Simulation summary

optB88-vdW//rev-vdW-DF2 run on CH3C(O)CHC(CH2)O adsorbed on Co(0001) (remark: the same calculation in rev-vdW-DF2 missed its lab check) finished: ΔE_form with CH₄, H₂O and H₂ gases as the energy reference = 4.41 eV